With B2GP-PLYP-D3(BJ)//ωB97X-D3(BJ), we obtain for the gas-phase dissociative electron attachment e⁻ + Ir(acac)(C4H6) → Ir(C4H6)⁻ + acac (acac: acetylacetonato, ligand: butadiene) (remark: not checked against measurements) a thermochemical threshold at 0 K of 4.23 eV.

With B2GP-PLYP-D3(BJ)//ωB97X-D3(BJ), we obtain for the gas-phase DEA reaction MnOCl + e⁻ → MnCl⁻ + O (remark: not checked against measurements) a thermochemical threshold at 0 K of 2.41 eV.

Calculations on the gas-phase dissociative ionization e⁻ + W(O)Me → WMe⁺ + O + 2 e⁻ with B2GP-PLYP-D3(BJ)//ωB97X-D3(BJ) (remark: not checked against measurements) yield a thermochemical threshold at 0 K of 14.76 eV.

Calculations on the electron-induced heterolytic cleavage CF$_{3}$CHO → CF$_{2}$CHO⁺ + F⁻ in the gas phase (parent molecule: trifluoroacetaldehyde) with B2GP-PLYP-D3(BJ)//ωB97X-D3(BJ) (remark: not checked against measurements) yield a thermochemical threshold at 0 K of 10.60 eV.

With ωB97M-V//ωB97X-D3(BJ), we obtain for the gas-phase dissociative electron attachment e⁻ + SnMe3F → SnMe2F + CH3⁻ (remark: not checked against measurements) a thermochemical threshold at 0 K of 2.92 eV.

Calculations on the gas-phase electron-impact dissociative ionization e + TaF(OH) → TaF⁺ + OH + 2e with B2GP-PLYP-D3(BJ)//ωB97X-D3(BJ) (remark: not checked against measurements; a ground state's spin is unsure) yield a thermochemical threshold at 0 K of 13.14 eV.

Calculations on the gas-phase dissociative electron attachment e⁻ + Ti(iPr)Cl3 → Ti(iPr)Cl2 + Cl⁻ with r2SCAN-D4//ωB97X-D3(BJ) (remark: not checked against measurements) yield a thermochemical threshold at 0 K of 0.94 eV.

Calculations on the gas-phase dissociative ionization e⁻ + Mo(NtBu)Br → MoBr + NtBu⁺ (rearranged) + 2 e⁻ with PBE0-D3(BJ)//ωB97X-D3(BJ) (remark: not checked against measurements) yield a thermochemical threshold at 0 K of 10.36 eV.

With B2GP-PLYP-D3(BJ)//ωB97X-D3(BJ), we obtain for the gas-phase dissociative ionization e⁻ + Pd(hfac) → Pd + hfac⁺ (rearranged) + 2 e⁻ (hfac: hexafluoroacetylacetonato) (remark: not checked against measurements) a thermochemical threshold at 0 K of 13.06 eV.

With ωB97M-V//ωB97X-D3(BJ), we obtain for the gas-phase dissociative electron attachment e⁻ + GeMeBr2 → GeBr2 + CH3⁻ (remark: not checked against measurements) a thermochemical threshold at 0 K of 1.23 eV.

Calculations on the gas-phase dissociative electron attachment e⁻ + InCl2I → InCl2⁻ + I with r2SCAN-D4//ωB97X-D3(BJ) (remark: not checked against measurements) yield a thermochemical threshold at 0 K of -0.64 eV.

Calculations on the electron-induced heterolytic cleavage TiH$_{2}$F → TiHF⁺ + H⁻ in the gas phase with ωB97M-V//ωB97X-D3(BJ) (remark: not checked against measurements; an electronic state is unsure) yield a thermochemical threshold at 0 K of 9.52 eV.

With CCSD(T)//ωB97X-D3(BJ), we obtain for the gas-phase dissociative electron attachment e⁻ + SnH3I → SnH2I + H⁻ (remark: not checked against measurements) a thermochemical threshold at 0 K of 2.38 eV.

With CCSD(T)//ωB97X-D3(BJ), we obtain for the gas-phase ion-pair formation e⁻ + GeH3(SMe) → GeH2(SMe)⁺ + H⁻ + e⁻ (remark: not checked against measurements) a thermochemical threshold at 0 K of 9.74 eV.

With B2GP-PLYP-D3(BJ)//ωB97X-D3(BJ), we obtain for the electron-induced heterolytic cleavage IrClBr$_{2}$ → IrClBr⁺ + Br⁻ in the gas phase (remark: not checked against measurements; a ground state's spin is unsure) a thermochemical threshold at 0 K of 8.59 eV.

Calculations on the gas-phase dissociative ionization e⁻ + NEtMe2 → NMe2⁺ + C2H5 + 2 e⁻ (parent molecule: ethyldimethylamine) with B2GP-PLYP-D3(BJ)//ωB97X-D3(BJ) (remark: this method's mean absolute error is over its lab check's limit; a ground state's spin is unsure; the ion is taken intact, though it has a lower isomer) yield a thermochemical threshold at 0 K of 11.99 eV.

Calculations on the gas-phase dissociative electron attachment e⁻ + RhH2F → RhH2 + F⁻ with PBE0-D3(BJ)//ωB97X-D3(BJ) (remark: not checked against measurements; a species has a lower, rearranged form) yield a thermochemical threshold at 0 K of 0.30 eV.

With CCSD(T)//ωB97X-D3(BJ), we obtain for the gas-phase dissociative electron attachment e⁻ + OEt → MeCHO + H⁻ (parent molecule: ethoxyl radical) (remark: not checked against measurements; a structure keeps a stray imaginary mode) a thermochemical threshold at 0 K of -0.08 eV.

Calculations on CF$_{3}$CFC(O)CF$_{2}$CF$_{3}$⁻ formation through loss of neutral CF$_{3}$ in DEA to gaseous C$_{6}$F$_{12}$O (parent molecule: perfluoro(2-methyl-3-pentanone)) with B2GP-PLYP-D3(BJ)//ωB97X-D3(BJ) (remark: not checked against measurements) yield a thermochemical threshold at 0 K of -0.08 eV.

Calculations on the gas-phase electron-impact dissociative ionization e + BH$_{2}$(OH$_{2}$) → BH$_{2}$⁺ + H$_{2}$O + 2e with B2GP-PLYP-D3(BJ)//ωB97X-D3(BJ) (remark: not checked against measurements; the neutral has a lower form) yield a thermochemical threshold at 0 K of 8.71 eV.

With r2SCAN-D4//ωB97X-D3(BJ), we obtain for the gas-phase dissociative ionization e⁻ + HfCl4(thf) → HfCl3(thf) + Cl⁺ + 2 e⁻ (thf: tetrahydrofuran) (remark: not checked against measurements) a thermochemical threshold at 0 K of 18.19 eV.

With PBE0-D3(BJ)//ωB97X-D3(BJ), we obtain for OH⁻ formation from SnCl(OH)$_{2}$ by gas-phase DEA with loss of neutral SnCl(OH) (remark: not checked against measurements) a thermochemical threshold at 0 K of 0.18 eV.

Calculations on the electron-induced heterolytic cleavage WCl$_{2}$Br$_{2}$ → WClBr$_{2}$⁺ + Cl⁻ in the gas phase with PBE0-D3(BJ)//ωB97X-D3(BJ) (remark: not checked against measurements; a ground state's spin is unsure) yield a thermochemical threshold at 0 K of 8.40 eV.

Calculations on the appearance of F⁺ from gaseous RuF(CO)$_{2}$ under electron impact (co-products: Ru(CO)$_{2}$ + 2 e⁻) with PBE0-D3(BJ)//ωB97X-D3(BJ) (remark: not checked against measurements) yield a thermochemical threshold at 0 K of 22.21 eV.

With r2SCAN-D4//ωB97X-D3(BJ), we obtain for the gas-phase dissociative ionization e⁻ + Ge(NMe2) → Ge + NMe2⁺ + 2 e⁻ (remark: not checked against measurements; an atom's spin-orbit lowering may be too small; a ground state's spin is unsure; the ion is taken intact, though it has a lower isomer) a thermochemical threshold at 0 K of 11.74 eV.

With PBE0-D3(BJ)//ωB97X-D3(BJ), we obtain for the electron-induced heterolytic cleavage ZrCl(NH$_{2}$)$_{2}$ → Zr(NH$_{2}$)$_{2}$⁺ + Cl⁻ in the gas phase (remark: not checked against measurements) a thermochemical threshold at 0 K of 7.88 eV.

With B2GP-PLYP-D3(BJ)//ωB97X-D3(BJ), we obtain for the gas-phase dissociative electron attachment e⁻ + SnCl4(NHMe2) → SnCl3(NHMe2) + Cl⁻ (remark: not checked against measurements) a thermochemical threshold at 0 K of -0.20 eV.

Calculations on the gas-phase dissociative ionization e⁻ + Mo(O)Me → MoO⁺ + CH3 + 2 e⁻ with PBE0-D3(BJ)//ωB97X-D3(BJ) (remark: not checked against measurements; a ground state's spin is unsure) yield a thermochemical threshold at 0 K of 10.43 eV.

Calculations on the gas-phase dissociative ionization e⁻ + GeMe3(NH2) → GeMe3⁺ + NH2 + 2 e⁻ with CCSD(T)//ωB97X-D3(BJ) (remark: not checked against measurements) yield a thermochemical threshold at 0 K of 10.18 eV.

With B2GP-PLYP-D3(BJ)//ωB97X-D3(BJ), we obtain for OH⁻ formation from SnO(OH) by gas-phase DEA with loss of neutral SnO (remark: not checked against measurements) a thermochemical threshold at 0 K of -0.07 eV.

Calculations on the gas-phase dissociative electron attachment e⁻ + In(OMe)2 → In(OMe) + OCH3⁻ with ωB97M-V//ωB97X-D3(BJ) (remark: not checked against measurements) yield a thermochemical threshold at 0 K of -0.40 eV.

With ωB97M-V//ωB97X-D3(BJ), we obtain for the gas-phase dissociative electron attachment e⁻ + Ni(MeCp)F → Ni(MeCp)⁻ + F (remark: not checked against measurements; a ground state's spin is unsure) a thermochemical threshold at 0 K of 4.57 eV.